DFT results

Compound	Space group	System	Method	Result
monoclinic Zn5HgO6	C2/m	-	HSE	calculated Eg 1.1 eV
Ni2AuZn	P4/mmm	at 5 GPa	LDA	net spin moment 0.1 μ_B/atom
rhombohedral CsAsCl6	R-3m	-	HSE	calculated lowest direct band-gap energy E_dir 2.557 eV
orthorhombic C2H3N (methyl cyanide)	Cmc21	at 3 GPa	r²SCAN+D4	calculated Eg 6.4 eV
C16H11N3	P-1	at 2 GPa	LDA	calculated Eg 1.6 eV
Ta5V2	R-3m	-	r²SCAN	mass density 14.23 g/cm³; avg. NN distance rNN 2.721 Å; lattice parameter along the a axis 4.564 Å; c lattice constant 19.53 Å; d_avg (Ta site to first-shell neighbours) 2.901 Å
rhombohedral Sc3S2	R-3m	-	PET-OMAD-S (machine-learned potential)	heat of formation -1.6 eV/atom
tetragonal Pd2Cu3	I4/mmm	-	GGA-PBEsol	average DOS within approximately ±0.2 eV of the Fermi level 0.311 states/eV per atom